First-principles data

When cubic BaMg3O4 (space group Pm-3m, No. 221) is calculated with r2SCAN meta-GGA (remark: doubtful: the cell and its end members may not have kept one structure), the energy of mixing from MgO and BaO in the Fm-3m structure is 711.8 meV/atom.
We ran r2SCAN meta-GGA on BaMgO2 (space group P4/mmm) (remark: doubtful: the cell and its end members may not have kept one structure) and found that its energy of mixing from MgO and BaO in the Fm-3m structure is 680.4 meV/atom.
We ran MACE-MPA-0 (machine-learned potential) on Ba3MgO4 (space group Pm-3m) (remark: doubtful: the cell and its end members may not have kept one structure) and found that its energy of mixing from MgO and BaO in the Fm-3m structure is 329.3 meV/atom.